Relaxed structures from a DFT study of Ti(NMe2)4 adsorbed on fluorinated rutile TiO2(110), with 5.2 terminal F and 5.2 bridging F per nm²

They can include metastable forms and reference structures, such as a clean host or a free molecule. Learned potentials proposed many of the starting structures, and made any amorphous part.

A slab (C8F12H36N4O72Ti37), relaxed in r2SCAN+rVV10 with the first 54 atoms held:
169
Lattice="10.9719 0 0 3.3121 10.4601 0 0 0 35" pbc="T T F"
H 0.694 0.504 5
H 3.074 2.247 5
H 5.455 3.991 5
H 7.835 5.734 5
H 10.216 7.477 5
H 12.597 9.221 5
H 6.2 1.511 5.433
O 2.484 1.582 5.391
O 4.865 3.325 5.391
H 8.581 3.255 5.433
H 10.962 4.998 5.433
O 7.245 5.068 5.391
H 2.371 6.741 5.433
O 9.626 6.812 5.391
H 4.751 8.485 5.433
O 12.007 8.555 5.391
H 7.132 10.228 5.433
O 3.415 10.299 5.391
O 6.676 0.872 6.001
O 9.057 2.615 6.001
O 11.438 4.358 6.001
O 2.846 6.102 6.001
O 5.227 7.845 6.001
O 7.608 9.588 6.001
Ti 0 0 7.27
Ti 5.486 0 7.27
O 9.032 0.152 7.27
O 4.321 1.591 7.27
Ti 2.381 1.743 7.27
Ti 7.867 1.743 7.27
O 11.413 1.895 7.27
O 6.701 3.335 7.27
Ti 4.761 3.487 7.27
Ti 10.247 3.487 7.27
O 2.821 3.639 7.27
O 9.082 5.078 7.27
Ti 1.656 5.23 7.27
Ti 7.142 5.23 7.27
O 5.202 5.382 7.27
O 11.463 6.821 7.27
Ti 4.037 6.973 7.27
Ti 9.523 6.973 7.27
O 7.583 7.125 7.27
O 2.871 8.565 7.27
Ti 6.417 8.717 7.27
Ti 11.903 8.717 7.27
O 9.963 8.869 7.27
O 5.252 10.308 7.27
O 6.676 0.872 8.538
O 9.057 2.615 8.538
O 11.438 4.358 8.538
O 2.846 6.102 8.538
O 5.227 7.845 8.538
O 7.608 9.588 8.538
O 2.403 1.729 9.31
O 4.778 3.472 9.302
O 7.161 5.214 9.3
O 9.546 6.962 9.298
O 11.928 8.705 9.3
O 3.34 10.453 9.305
O 8.626 0.722 10.533
Ti 1.218 0.867 10.547
Ti 6.697 0.86 10.471
O 11.008 2.465 10.532
Ti 9.075 2.606 10.473
O 2.413 4.206 10.532
Ti 11.458 4.345 10.472
O 4.793 5.951 10.534
Ti 2.863 6.092 10.473
O 7.173 7.695 10.529
Ti 5.247 7.831 10.471
O 9.557 9.441 10.53
Ti 7.624 9.582 10.47
O 4.76 1.002 10.553
Ti 3.631 2.634 10.559
O 7.145 2.746 10.554
Ti 6.014 4.378 10.58
O 9.525 4.489 10.554
Ti 8.383 6.115 10.582
O 11.903 6.23 10.555
Ti 10.754 7.851 10.564
O 3.311 7.974 10.553
Ti 13.124 9.584 10.597
O 5.693 9.72 10.553
O 4.773 3.476 11.844
O 7.154 5.232 11.838
O 9.534 6.972 11.837
O 11.916 8.718 11.837
O 3.331 10.455 11.844
O 2.384 1.749 11.877
O 6.702 0.855 12.514
O 9.098 2.592 12.52
O 11.467 4.329 12.527
O 2.868 6.067 12.52
O 5.247 7.825 12.514
O 7.632 9.566 12.507
Ti 5.485 0.017 13.684
Ti 7.849 1.783 13.697
Ti 10.238 3.51 13.701
Ti 12.618 5.258 13.699
Ti 4.018 7.01 13.697
Ti 6.42 8.723 13.685
O 9.042 0.165 13.829
O 4.349 1.538 13.79
Ti 2.392 1.733 13.823
O 6.758 3.302 13.758
O 9.123 5.042 13.795
O 5.199 5.386 13.827
O 11.496 6.781 13.793
O 7.579 7.135 13.81
O 2.899 8.512 13.76
O 9.968 8.883 13.81
O 5.305 10.274 13.795
Ti 10.971 0.02 13.882
O 11.419 1.9 13.871
Ti 4.746 3.509 13.873
O 2.826 3.644 13.868
Ti 7.132 5.246 13.907
Ti 9.527 6.983 13.897
Ti 11.897 8.746 13.906
F 6.693 0.869 15.022
F 9.057 2.62 15.031
F 11.446 4.361 15.04
F 2.853 6.112 15.03
F 5.237 7.837 15.023
F 7.635 9.564 15
F 4.914 3.371 15.643
F 7.175 5.193 15.68
F 9.535 6.968 15.672
F 11.943 8.68 15.678
F 3.387 10.293 15.651
F 2.441 1.684 15.754
H 11.287 2.795 16.842
H 2.017 4.052 16.851
H 10.01 1.58 16.995
H 3.562 4.905 16.986
H 7.131 8.249 17.007
H 9.038 9.649 16.988
H 5.621 0.869 17.519
C 10.816 2.095 17.529
C 2.836 4.29 17.528
H 5.567 8.855 17.555
N 7.143 10.239 17.687
C 8.589 10.315 17.734
C 6.64 8.882 17.754
Ti 2.725 1.299 17.884
N 0.797 1.151 18.047
N 3.456 3.097 18.035
H 5.408 3.86 18.047
H 13.767 9.978 18.088
H 10.352 2.674 18.344
H 2.434 4.905 18.35
C 4.692 3.371 18.72
H 6.826 8.421 18.737
H 8.987 10.011 18.715
C 0.167 0.064 18.75
H 5.138 2.454 19.109
H 4.221 9.83 19.148
H 10.55 0.442 19.602
H 4.523 4.046 19.574
N 2.806 1.223 19.897
H 1.546 2.889 20.029
H 7.352 10.018 20.169
C 3.524 0.318 20.748
C 2.099 2.207 20.672
H 2.793 2.795 21.293
H 4.266 0.855 21.363
H 1.39 1.727 21.366
H 6.159 10.28 21.46

A slab (C8F12H36N4O72Ti37), relaxed in r2SCAN+rVV10 with the first 54 atoms held:
169
Lattice="10.9719 0 0 3.3121 10.4601 0 0 0 35" pbc="T T F"
H 0.694 0.504 5
H 3.074 2.247 5
H 5.455 3.991 5
H 7.835 5.734 5
H 10.216 7.477 5
H 12.597 9.221 5
H 6.2 1.511 5.433
O 2.484 1.582 5.391
O 4.865 3.325 5.391
H 8.581 3.255 5.433
H 10.962 4.998 5.433
O 7.245 5.068 5.391
H 2.371 6.741 5.433
O 9.626 6.812 5.391
H 4.751 8.485 5.433
O 12.007 8.555 5.391
H 7.132 10.228 5.433
O 3.415 10.299 5.391
O 6.676 0.872 6.001
O 9.057 2.615 6.001
O 11.438 4.358 6.001
O 2.846 6.102 6.001
O 5.227 7.845 6.001
O 7.608 9.588 6.001
Ti 0 0 7.27
Ti 5.486 0 7.27
O 9.032 0.152 7.27
O 4.321 1.591 7.27
Ti 2.381 1.743 7.27
Ti 7.867 1.743 7.27
O 11.413 1.895 7.27
O 6.701 3.335 7.27
Ti 4.761 3.487 7.27
Ti 10.247 3.487 7.27
O 2.821 3.639 7.27
O 9.082 5.078 7.27
Ti 1.656 5.23 7.27
Ti 7.142 5.23 7.27
O 5.202 5.382 7.27
O 11.463 6.821 7.27
Ti 4.037 6.973 7.27
Ti 9.523 6.973 7.27
O 7.583 7.125 7.27
O 2.871 8.565 7.27
Ti 6.417 8.717 7.27
Ti 11.903 8.717 7.27
O 9.963 8.869 7.27
O 5.252 10.308 7.27
O 6.676 0.872 8.538
O 9.057 2.615 8.538
O 11.438 4.358 8.538
O 2.846 6.102 8.538
O 5.227 7.845 8.538
O 7.608 9.588 8.538
O 2.398 1.738 9.311
O 4.775 3.475 9.303
O 7.157 5.222 9.3
O 9.542 6.966 9.298
O 11.924 8.713 9.3
O 3.337 10.456 9.303
O 8.619 0.723 10.54
Ti 6.687 0.863 10.473
O 4.756 1.004 10.545
O 11.004 2.467 10.54
Ti 9.067 2.608 10.471
O 7.138 2.747 10.546
O 2.411 4.209 10.54
Ti 11.452 4.346 10.47
O 9.52 4.489 10.542
O 4.793 5.956 10.54
Ti 2.857 6.096 10.471
O 11.903 6.234 10.542
O 7.173 7.699 10.541
Ti 5.24 7.837 10.473
O 3.311 7.979 10.546
O 9.551 9.441 10.541
Ti 7.618 9.582 10.472
O 5.692 9.723 10.544
Ti 1.188 0.849 10.554
Ti 3.6 2.616 10.551
Ti 5.981 4.362 10.587
Ti 8.352 6.094 10.573
Ti 10.722 7.83 10.572
Ti 13.09 9.567 10.588
O 4.772 3.48 11.843
O 7.162 5.219 11.836
O 9.541 6.964 11.835
O 11.923 8.706 11.837
O 3.331 10.459 11.844
O 2.406 1.725 11.877
O 6.675 0.868 12.52
O 9.069 2.605 12.514
O 11.45 4.354 12.507
O 2.863 6.096 12.514
O 5.243 7.855 12.52
O 7.616 9.591 12.526
Ti 7.92 1.681 13.697
Ti 10.282 3.449 13.684
Ti 1.694 5.193 13.685
Ti 4.092 6.913 13.697
Ti 6.463 8.665 13.7
Ti 8.846 10.41 13.701
O 9.012 0.164 13.766
Ti 2.404 1.726 13.822
O 11.419 1.926 13.798
O 6.727 3.3 13.822
O 2.801 3.651 13.796
O 9.112 5.042 13.804
O 5.211 5.416 13.761
O 11.501 6.791 13.804
O 7.584 7.145 13.798
O 2.91 8.539 13.822
O 9.958 8.883 13.798
O 4.349 1.565 13.864
Ti 4.8 3.44 13.873
Ti 7.181 5.182 13.906
Ti 9.557 6.94 13.896
Ti 11.951 8.673 13.906
O 5.283 10.282 13.864
Ti 3.359 10.419 13.877
F 6.709 0.848 15.03
F 9.072 2.598 15.022
F 11.443 4.364 14.999
F 2.87 6.09 15.023
F 5.253 7.815 15.03
F 7.634 9.567 15.04
F 10.866 0.083 15.649
F 4.722 3.636 15.642
F 7.143 5.239 15.678
F 9.549 6.951 15.671
F 11.909 8.728 15.678
F 2.363 1.78 15.753
H 4.506 0.693 16.845
H 6.127 9.882 16.853
H 5.773 1.919 16.994
H 10.022 4.232 16.984
H 11.905 5.663 17.009
H 4.59 9.017 16.991
C 4.97 1.401 17.529
H 10.151 2.554 17.516
H 2.508 5.078 17.548
C 5.312 9.636 17.532
C 10.48 3.574 17.731
N 11.924 3.671 17.684
C 12.407 5.035 17.753
Ti 2.081 2.168 17.884
N 1.372 0.363 18.044
N 4.008 2.34 18.04
H 5.3 3.99 18.058
H 13.713 10.037 18.074
H 5.437 0.831 18.349
H 5.721 9.022 18.351
C 0.145 0.077 18.74
C 4.628 3.442 18.73
H 10.076 3.873 18.711
H 12.22 5.491 18.738
H 10.663 0.989 19.13
H 3.878 4.129 19.125
H 5.227 3.08 19.581
H 3.642 9.867 19.595
N 2.01 2.255 19.896
H 3.292 0.606 20.032
H 11.704 3.886 20.165
C 2.748 1.296 20.674
C 1.287 3.156 20.746
H 2.077 0.714 21.325
H 3.469 1.798 21.338
H 11.552 2.611 21.394
H 1.967 3.692 21.428

A slab (C8F12H36N4O72Ti37), relaxed in r2SCAN+rVV10 with the first 54 atoms held:
169
Lattice="10.9719 0 0 3.3121 10.4601 0 0 0 35" pbc="T T F"
H 0.694 0.504 5
H 3.074 2.247 5
H 5.455 3.991 5
H 7.835 5.734 5
H 10.216 7.477 5
H 12.597 9.221 5
H 6.2 1.511 5.433
O 2.484 1.582 5.391
O 4.865 3.325 5.391
H 8.581 3.255 5.433
H 10.962 4.998 5.433
O 7.245 5.068 5.391
H 2.371 6.741 5.433
O 9.626 6.812 5.391
H 4.751 8.485 5.433
O 12.007 8.555 5.391
H 7.132 10.228 5.433
O 3.415 10.299 5.391
O 6.676 0.872 6.001
O 9.057 2.615 6.001
O 11.438 4.358 6.001
O 2.846 6.102 6.001
O 5.227 7.845 6.001
O 7.608 9.588 6.001
Ti 0 0 7.27
Ti 5.486 0 7.27
O 9.032 0.152 7.27
O 4.321 1.591 7.27
Ti 2.381 1.743 7.27
Ti 7.867 1.743 7.27
O 11.413 1.895 7.27
O 6.701 3.335 7.27
Ti 4.761 3.487 7.27
Ti 10.247 3.487 7.27
O 2.821 3.639 7.27
O 9.082 5.078 7.27
Ti 1.656 5.23 7.27
Ti 7.142 5.23 7.27
O 5.202 5.382 7.27
O 11.463 6.821 7.27
Ti 4.037 6.973 7.27
Ti 9.523 6.973 7.27
O 7.583 7.125 7.27
O 2.871 8.565 7.27
Ti 6.417 8.717 7.27
Ti 11.903 8.717 7.27
O 9.963 8.869 7.27
O 5.252 10.308 7.27
O 6.676 0.872 8.538
O 9.057 2.615 8.538
O 11.438 4.358 8.538
O 2.846 6.102 8.538
O 5.227 7.845 8.538
O 7.608 9.588 8.538
O 2.402 1.729 9.312
O 4.778 3.473 9.303
O 7.161 5.215 9.303
O 9.545 6.963 9.301
O 11.927 8.705 9.303
O 3.339 10.454 9.307
O 8.626 0.723 10.535
Ti 1.213 0.864 10.535
Ti 6.697 0.86 10.464
O 11.007 2.466 10.534
Ti 9.075 2.608 10.467
O 2.413 4.206 10.534
Ti 11.458 4.346 10.467
O 4.793 5.952 10.537
Ti 2.863 6.093 10.469
O 7.173 7.696 10.532
Ti 5.247 7.832 10.467
O 9.555 9.441 10.532
Ti 7.622 9.583 10.467
O 4.759 1.003 10.554
Ti 3.635 2.639 10.553
O 7.144 2.746 10.554
Ti 6.02 4.382 10.581
O 9.525 4.49 10.553
Ti 8.386 6.118 10.587
O 11.904 6.231 10.556
Ti 10.754 7.853 10.56
O 3.311 7.974 10.554
Ti 13.122 9.583 10.609
O 5.693 9.721 10.554
O 4.772 3.475 11.843
O 7.156 5.229 11.841
O 9.535 6.971 11.84
O 11.913 8.72 11.839
O 3.332 10.453 11.846
O 2.384 1.749 11.879
O 6.699 0.855 12.513
O 9.096 2.596 12.52
O 11.464 4.333 12.527
O 2.868 6.07 12.521
O 5.248 7.83 12.519
O 7.63 9.566 12.513
Ti 5.479 0.021 13.68
Ti 7.851 1.781 13.69
Ti 10.229 3.524 13.701
Ti 12.617 5.259 13.697
Ti 4.016 7.016 13.694
Ti 6.411 8.733 13.696
O 9.042 0.169 13.829
O 4.35 1.541 13.798
Ti 2.387 1.75 13.798
O 6.749 3.301 13.768
O 2.824 3.648 13.845
O 9.122 5.043 13.797
O 5.202 5.389 13.822
O 11.498 6.784 13.797
O 7.579 7.135 13.815
O 2.894 8.507 13.757
O 9.966 8.884 13.813
O 5.308 10.281 13.8
Ti 10.973 0.028 13.884
O 11.416 1.9 13.875
Ti 4.751 3.514 13.868
Ti 7.129 5.253 13.912
Ti 9.523 6.995 13.901
Ti 11.899 8.745 13.911
F 6.7 0.869 15.017
F 9.05 2.625 15.027
F 11.452 4.359 15.041
F 2.863 6.1 15.032
F 5.236 7.838 15.03
F 7.631 9.561 15.011
F 4.861 3.397 15.649
F 3.39 10.258 15.644
F 7.17 5.189 15.685
F 9.539 6.963 15.676
F 11.94 8.684 15.683
F 2.445 1.734 15.753
H 11.147 2.636 16.648
H 8.932 9.916 16.908
H 9.94 1.401 16.983
H 5.323 1.177 17.129
H 2.95 5.155 17.148
H 7.234 8.336 17.337
C 10.729 2.009 17.434
H 1.523 4.139 17.407
C 5.173 0.192 17.582
Ti 2.635 1.427 17.844
C 2.486 4.43 17.825
H 5.138 4.364 17.812
N 7.075 10.38 17.778
N 0.776 1.17 18.016
N 3.351 3.295 18.002
H 5.718 8.818 18.106
C 6.794 8.999 18.092
H 10.261 2.662 18.188
H 13.894 9.905 18.276
H 5.744 0.151 18.523
C 4.649 3.665 18.499
H 5.293 2.794 18.615
H 2.311 4.944 18.783
C 0.224 0.14 18.864
H 7.213 8.708 19.069
H 4.327 10.035 19.36
H 4.556 4.16 19.478
H 10.558 0.576 19.649
N 2.783 1.633 19.882
H 1.038 2.782 19.981
H 4.535 0.535 20.181
C 1.896 2.515 20.597
C 3.905 1.254 20.697
H 2.41 3.442 20.9
H 4.519 2.126 20.978
H 1.537 2.039 21.52
H 3.558 0.805 21.64

A slab (C8F12H36N4O72Ti37, net moment 1.6 μB), relaxed in r2SCAN+rVV10 with the first 54 atoms held:
169
Lattice="10.9719 0 0 3.3121 10.4601 0 0 0 35" pbc="T T F"
H 0.694 0.504 5
H 3.074 2.247 5
H 5.455 3.991 5
H 7.835 5.734 5
H 10.216 7.477 5
H 12.597 9.221 5
H 6.2 1.511 5.433
O 2.484 1.582 5.391
O 4.865 3.325 5.391
H 8.581 3.255 5.433
H 10.962 4.998 5.433
O 7.245 5.068 5.391
H 2.371 6.741 5.433
O 9.626 6.812 5.391
H 4.751 8.485 5.433
O 12.007 8.555 5.391
H 7.132 10.228 5.433
O 3.415 10.299 5.391
O 6.676 0.872 6.001
O 9.057 2.615 6.001
O 11.438 4.358 6.001
O 2.846 6.102 6.001
O 5.227 7.845 6.001
O 7.608 9.588 6.001
Ti 0 0 7.27
Ti 5.486 0 7.27
O 9.032 0.152 7.27
O 4.321 1.591 7.27
Ti 2.381 1.743 7.27
Ti 7.867 1.743 7.27
O 11.413 1.895 7.27
O 6.701 3.335 7.27
Ti 4.761 3.487 7.27
Ti 10.247 3.487 7.27
O 2.821 3.639 7.27
O 9.082 5.078 7.27
Ti 1.656 5.23 7.27
Ti 7.142 5.23 7.27
O 5.202 5.382 7.27
O 11.463 6.821 7.27
Ti 4.037 6.973 7.27
Ti 9.523 6.973 7.27
O 7.583 7.125 7.27
O 2.871 8.565 7.27
Ti 6.417 8.717 7.27
Ti 11.903 8.717 7.27
O 9.963 8.869 7.27
O 5.252 10.308 7.27
O 6.676 0.872 8.538
O 9.057 2.615 8.538
O 11.438 4.358 8.538
O 2.846 6.102 8.538
O 5.227 7.845 8.538
O 7.608 9.588 8.538
O 2.399 1.732 9.298
O 4.783 3.476 9.3
O 7.161 5.22 9.297
O 9.542 6.962 9.297
O 11.923 8.707 9.3
O 3.332 10.45 9.299
O 8.623 0.725 10.537
Ti 6.697 0.865 10.469
O 4.762 1.003 10.55
O 11.004 2.469 10.539
Ti 9.076 2.61 10.473
O 7.142 2.746 10.549
O 2.413 4.212 10.536
Ti 11.459 4.352 10.473
O 4.793 5.955 10.538
Ti 2.864 6.097 10.471
O 7.173 7.697 10.538
Ti 5.247 7.837 10.471
O 9.553 9.441 10.535
Ti 7.626 9.583 10.467
Ti 1.253 0.895 10.564
Ti 3.631 2.637 10.589
Ti 6.005 4.375 10.558
O 9.524 4.49 10.551
Ti 8.399 6.128 10.562
O 11.904 6.233 10.55
Ti 10.779 7.873 10.581
O 3.312 7.976 10.551
Ti 13.155 9.611 10.574
O 5.693 9.719 10.55
O 2.397 1.739 11.841
O 4.772 3.484 11.842
O 7.157 5.221 11.836
O 9.534 6.973 11.841
O 11.915 8.712 11.843
O 3.326 10.454 11.839
O 6.693 0.856 12.521
O 9.075 2.604 12.523
O 11.463 4.35 12.527
O 2.861 6.089 12.529
O 5.241 7.833 12.525
O 7.626 9.579 12.521
Ti 5.476 0.031 13.686
Ti 7.848 1.79 13.701
Ti 10.229 3.53 13.7
Ti 12.61 5.265 13.713
Ti 4.012 7.012 13.698
Ti 6.393 8.761 13.695
O 9.027 0.167 13.809
O 4.357 1.555 13.811
O 11.41 1.914 13.805
O 6.727 3.289 13.774
O 2.821 3.655 13.821
O 9.126 5.048 13.774
Ti 7.128 5.269 13.838
O 5.201 5.401 13.818
O 11.497 6.787 13.803
O 7.577 7.139 13.81
O 2.902 8.528 13.795
O 9.958 8.886 13.823
O 5.288 10.274 13.79
Ti 10.954 0.042 13.876
Ti 2.371 1.777 13.89
Ti 4.754 3.513 13.902
Ti 9.515 7 13.883
Ti 11.899 8.747 13.903
F 6.698 0.864 15.03
F 9.068 2.613 15.029
F 11.449 4.349 15.036
F 2.868 6.097 15.04
F 5.241 7.849 15.037
F 7.617 9.57 15.032
F 7.208 5.139 15.628
F 2.393 1.707 15.671
F 4.802 3.471 15.682
F 9.535 6.938 15.67
F 11.929 8.694 15.681
F 3.341 10.429 15.655
H 4.712 0.99 16.581
H 9.595 9.345 16.694
H 5.72 6.076 16.946
H 5.484 9.755 17.3
H 8.255 5.978 17.416
C 4.73 0.939 17.672
H 4.825 7.385 17.765
C 9.505 9.466 17.777
C 5.567 6.6 17.895
H 1.35 0.701 17.954
H 3.79 1.351 18.037
H 5.556 1.578 18.009
H 3.867 9.573 17.986
N 8.226 10.044 18.141
C 4.825 10.089 18.113
H 10.337 10.098 18.113
H 9.627 8.469 18.212
C 7.874 6.158 18.429
N 6.811 7.131 18.391
H 5.174 5.852 18.6
H 7.509 5.195 18.808
H 8.695 6.506 19.057
Ti 7.071 8.971 19.187
N 5.418 9.815 19.415
H 1.106 0.864 20.479
H 3.631 9.741 20.524
C 4.608 10.244 20.525
H 9.822 9.44 20.621
N 7.915 8.623 20.852
H 6.1 7.682 21.346
C 9.249 8.859 21.342
H 9.781 7.914 21.53
H 5.108 10.027 21.47
C 7.098 7.852 21.766
H 7.543 6.867 21.969
H 9.23 9.414 22.291
H 6.971 8.367 22.728

A slab (C8F12H36N4O72Ti37, net moment 2 μB), relaxed in r2SCAN+rVV10 with the first 54 atoms held:
169
Lattice="10.9719 0 0 3.3121 10.4601 0 0 0 35" pbc="T T F"
H 0.694 0.504 5
H 3.074 2.247 5
H 5.455 3.991 5
H 7.835 5.734 5
H 10.216 7.477 5
H 12.597 9.221 5
H 6.2 1.511 5.433
O 2.484 1.582 5.391
O 4.865 3.325 5.391
H 8.581 3.255 5.433
H 10.962 4.998 5.433
O 7.245 5.068 5.391
H 2.371 6.741 5.433
O 9.626 6.812 5.391
H 4.751 8.485 5.433
O 12.007 8.555 5.391
H 7.132 10.228 5.433
O 3.415 10.299 5.391
O 6.676 0.872 6.001
O 9.057 2.615 6.001
O 11.438 4.358 6.001
O 2.846 6.102 6.001
O 5.227 7.845 6.001
O 7.608 9.588 6.001
Ti 0 0 7.27
Ti 5.486 0 7.27
O 9.032 0.152 7.27
O 4.321 1.591 7.27
Ti 2.381 1.743 7.27
Ti 7.867 1.743 7.27
O 11.413 1.895 7.27
O 6.701 3.335 7.27
Ti 4.761 3.487 7.27
Ti 10.247 3.487 7.27
O 2.821 3.639 7.27
O 9.082 5.078 7.27
Ti 1.656 5.23 7.27
Ti 7.142 5.23 7.27
O 5.202 5.382 7.27
O 11.463 6.821 7.27
Ti 4.037 6.973 7.27
Ti 9.523 6.973 7.27
O 7.583 7.125 7.27
O 2.871 8.565 7.27
Ti 6.417 8.717 7.27
Ti 11.903 8.717 7.27
O 9.963 8.869 7.27
O 5.252 10.308 7.27
O 6.676 0.872 8.538
O 9.057 2.615 8.538
O 11.438 4.358 8.538
O 2.846 6.102 8.538
O 5.227 7.845 8.538
O 7.608 9.588 8.538
O 2.4 1.734 9.31
O 4.779 3.478 9.307
O 7.162 5.222 9.313
O 9.541 6.965 9.321
O 11.922 8.708 9.319
O 3.331 10.452 9.312
O 8.624 0.722 10.547
Ti 1.146 0.818 10.535
Ti 6.689 0.866 10.462
O 11.007 2.463 10.538
Ti 3.593 2.61 10.467
Ti 9.072 2.604 10.465
O 2.415 4.203 10.544
Ti 11.448 4.348 10.464
Ti 6.04 4.401 10.545
O 4.794 5.95 10.542
Ti 2.862 6.091 10.463
O 7.173 7.695 10.544
Ti 5.24 7.838 10.463
Ti 10.722 7.83 10.548
O 9.553 9.44 10.548
Ti 7.62 9.578 10.463
O 4.753 1.009 10.553
O 7.138 2.751 10.551
O 9.518 4.492 10.556
Ti 8.379 6.115 10.648
O 11.9 6.233 10.556
O 3.31 7.981 10.556
Ti 13.069 9.548 10.631
O 5.688 9.727 10.55
O 4.776 3.473 11.85
O 0.025 0.002 11.859
O 2.398 1.743 11.864
O 7.149 5.223 11.86
O 9.533 6.967 11.863
O 11.921 8.709 11.855
O 6.695 0.868 12.518
O 9.082 2.607 12.532
O 11.44 4.34 12.525
O 2.868 6.097 12.515
O 5.251 7.843 12.532
O 7.614 9.568 12.527
Ti 2.396 1.742 13.704
Ti 7.903 1.714 13.704
Ti 4.794 3.485 13.69
Ti 10.247 3.497 13.724
Ti 1.677 5.208 13.683
Ti 4.037 6.988 13.699
Ti 6.449 8.683 13.722
Ti 8.81 10.458 13.681
O 9.026 0.17 13.812
O 4.354 1.55 13.808
O 6.729 3.301 13.842
O 2.831 3.671 13.797
O 9.108 5.037 13.849
O 11.49 6.784 13.82
O 2.915 8.533 13.811
O 9.963 8.883 13.826
Ti 0.027 0.004 13.897
O 11.429 1.917 13.866
O 5.19 5.383 13.859
Ti 9.551 6.971 13.946
O 7.569 7.138 13.853
Ti 11.913 8.7 13.932
O 5.3 10.301 13.891
Ti 7.145 5.21 13.976
F 6.693 0.849 15.036
F 2.834 6.105 15.026
F 9.071 2.595 15.066
F 11.47 4.35 15.055
F 5.232 7.84 15.068
F 7.648 9.59 15.059
F 4.723 3.345 15.729
F 9.541 6.964 15.725
F 11.94 8.692 15.711
F 14.234 10.433 15.7
F 2.531 1.956 15.776
F 7.13 5.2 15.76
H 5.214 10.44 16.561
H 0.592 1.506 17.047
H 5.659 1.102 17.117
H 3.592 6.437 17.058
H 6.577 9.491 17.134
Ti 3.61 2.803 17.232
H 4.905 5.269 17.236
H 6.921 2.308 17.318
H 12.365 5.852 17.259
C 5.744 10.117 17.444
N 2.961 4.519 17.653
C 3.952 5.595 17.653
C 6.111 1.785 17.843
H 11.851 4.263 17.798
C 1.638 5.029 17.941
C 0.675 1.624 18.121
H 5.078 9.532 18.086
N 3.028 0.792 18.175
H 11.058 2.486 18.427
N 5.135 2.724 18.36
N 2.067 1.891 18.525
H 0.278 0.737 18.62
H 6.55 1.174 18.644
H 4.121 5.957 18.677
H 7.788 9.992 18.912
H 6.494 4.201 19.002
H 12.545 5.424 18.967
C 3.759 0.239 19.323
C 5.678 3.572 19.388
H 4.309 1.01 19.849
H 4.91 4.227 19.797
C 2.101 2.313 19.93
H 1.474 3.199 19.995
H 6.403 10.159 20.002
H 3.106 2.592 20.228
H 6.094 2.968 20.209
H 1.7 1.545 20.6
